Crystal & Space group & System & Method & Remark & Result \\
\hline
CH$_3$N(CH$_3$)CH$_2$CH$_2$NCH$_2$* on Al-terminated NiAl(100) & - & - & detailed balance with unit sticking on r2SCAN+rVV10//rev-vdW-DF2 & the same calculation in rev-vdW-DF2 missed its lab check on binding energies & desorption rate constant at 200 °C, log10(k/s⁻¹) -18.3; desorption rate constant at 300 °C, log10(k/s⁻¹) -11.5; desorption rate constant at 400 °C, log10(k/s⁻¹) -6.8 \\
MFM capacitor at V = 0 (film: Pca21 Hf$_{0.5}$Zr$_{0.5}$O$_2$ (001), both electrodes: Zr (0001)) & - & cation-ordered monodomain film of 8 cation layers, hcp Zr electrodes strained to the film lattice, sharp interfaces, P relative to cubic fluorite & r2SCAN+rVV10 & not checked against measurements; the electrode is strained by up to 6.6%; an electrode reconstructed & out-of-plane electric field in the film (negative when opposite to the polarization) 3.4 MV/cm \\
TiSi$_2$O$_6$ glass & - & reaction Si-O + NH3 → Si-NH2 + H-O of one molecule with one Si-O bond, one representative site, d(Si–O) = 1.61 Å, ∠Si–O–Si = 134°, attacked Si bound to 4 O, leaving O to 2 Si & transition-state theory on r2SCAN+rVV10 & not checked against measurements; a learned potential made the glass; other bonds change too; the search is unsure in glasses with a metal; the attacked bond doesn't fully break; counted from a lower form of the glass; no tunnelling or back reaction & log10 of the number of reactions per bond per second at 400 °C when equilibrated with the gas at 1 bar -9.0; log10 of the number of reactions per bond per second at 900 °C when equilibrated with the gas at 1 bar -3.0 \\
bare WC(0001), ending in W & - & etch step CHF3(g) → CHF2 (on 3 W) + F (on 3 W) (CHF3 breaking its C-F bond), 0.88 nm² cell & transition-state theory on r2SCAN+rVV10 & not checked against measurements & log10 of the rate in s⁻¹ at which a free site reacts over the barrier with the gas at 1 Torr, 25 °C -14.1; log10 of the rate in s⁻¹ at which a free site reacts over the barrier with the gas at 1 Torr, 250 °C -6.7; log10 of the rate in s⁻¹ at which a free site reacts over the barrier with the gas at 1 Torr, 600 °C -2.5; log10 of the rate constant (s⁻¹) from the adsorbed state at 25 °C -7.7; log10 of the rate constant (s⁻¹) from the adsorbed state at 250 °C 1.3; log10 of the rate constant (s⁻¹) from the adsorbed state at 600 °C 6.1 \\
HfAl$_2$O$_5$ glass & - & reaction Al-O + HCl → Al-Cl + H-O of one molecule with one Al-O bond, before the molecule arrives at one representative 1.85 Å Al–O bond, attacked Al coordinated by 4 O, leaving O by 3 Al at 119° and 121° to that bond & r2SCAN+rVV10 & a learned potential made the glass & net atomic charge on the attacked Al (Bader) 2.49 e; leaving O Bader charge -1.68 e \\
wurtzite GaN & - & Be-Mn pair (Be$_\text{Ga}$–Mn$_\text{Ga}$), q = -1, S = 2, approx. Cs point group & DD-PBE0 on HSE06 geometries & - & total spin population on the Be atoms 0.01 electrons; total spin population on the Ga atoms 0.10 electrons; total spin population on the Mn atoms 3.78 electrons; total spin population on the N atoms 0.10 electrons \\
Ge$_4$SeS$_3$ & P-1, triclinic & Se-site Si (Si$_\text{Se}$), ordered alloy, elemental reference states for all atomic chemical potentials & DFT-HSE06 & not checked against measurements & formation energy for E$_F$ in the middle of the band gap 2.31 eV; thermodynamically stable charge state at E$_F$ = E$_{VBM}$ + E$_g$/2 -2 e; defect formation energy of the +4 charge state for E$_F$ at the valence band edge 1.63 eV; defect formation energy of the +2 charge state for E$_F$ at the valence band edge 1.90 eV; defect formation energy of the +1 charge state for E$_F$ at the valence band edge 2.23 eV; defect formation energy of the 0 charge state for E$_F$ at the valence band edge 2.62 eV \\
the reaction H2* + Cl* → HCl* + H* on Rh(211) precovered with 5.6 Cl per nm² & - & 1.07 nm² cell & RPBE//rev-vdW-DF2 & - & reaction barrier referenced to the separately adsorbed reactants 0.79 eV; reverse activation energy relative to the separately adsorbed products 0.90 eV \\